Calculated properties

formula, space group, system, method, result
NbS, P6̄m2, "iron atom occupying a niobium lattice site (Fe_Nb), 5.56% Fe-doped", HSE, density of electronic states g(E) within roughly 0.4 eV on either side of the Fermi level 0.444 states/eV per atom
CsCl-type RuSi, Pm-3m, "Mn substituting for Si, 1 in 16", r2SCAN+rVV10, density of electronic states g(E) within roughly 0.4 eV on either side of the Fermi level 0.176 states/eV per atom; spin polarization near EF 20.53 %; M_tot per cell 4.334 μ_B; largest atomic spin magnetic moment 3.819 μ_B
La2NiS, Cmcm, "neutral S interstitial, 32-atom cell", r2SCAN+SOC, density of electronic states g(E) within roughly 0.4 eV on either side of the Fermi level 0.666 states/eV per atom
Ta4MoSe10, Cm, "Sb substituting for Ta (site 3 of 4), 1 in 12", r²SCAN, density of electronic states g(E) within roughly 0.4 eV on either side of the Fermi level 0.463 states/eV per atom
Al₂NbTi, P4/mmm, "neutral niobium vacancy (V_Nb), 32-atom supercell", LDA, density of electronic states g(E) within roughly 0.4 eV on either side of the Fermi level 0.663 states/eV per atom
N₂Sc₃Sn₂Zr, P3m1, "titanium atom occupying a zirconium lattice site (Ti_Zr), 1 in every 4 substituted", GGA-PBEsol, density of electronic states g(E) within roughly 0.4 eV on either side of the Fermi level 0.397 states/eV per atom
Ag₄CuIn, P4/mmm, "gold atom occupying a silver lattice site (Au_Ag) (13-fold site), 1 in every 16 substituted", r2SCAN+SOC, density of electronic states g(E) within roughly 0.4 eV on either side of the Fermi level 0.287 states/eV per atom
AlLa₂Pt, R3m, "tin atom occupying an aluminum lattice site (Sn_Al), 1 in every 8 substituted", GGA-PBEsol, density of electronic states g(E) within roughly 0.4 eV on either side of the Fermi level 0.689 states/eV per atom
CuAl2-type AgIn₂, -, "lithium atom occupying an indium lattice site (Li_In), 1 in every 16 substituted", HSE, density of electronic states g(E) within roughly 0.4 eV on either side of the Fermi level 0.341 states/eV per atom
CaLa2Zn3, P4/mmm, -, GGA-PBEsol, density of electronic states g(E) within roughly 0.4 eV on either side of the Fermi level 0.826 states/eV per atom
Pt₇Rh₄Ru, P3̄m1, "palladium atom occupying a rhodium lattice site (Pd_Rh) (site 1 of 2), 25% Pd-doped", r2SCAN+SOC, density of electronic states g(E) within roughly 0.4 eV on either side of the Fermi level 1.383 states/eV per atom
Ba8AuN2, P-1, "P substituting for N, 1 in 6", TM, density of electronic states g(E) within roughly 0.4 eV on either side of the Fermi level 1.005 states/eV per atom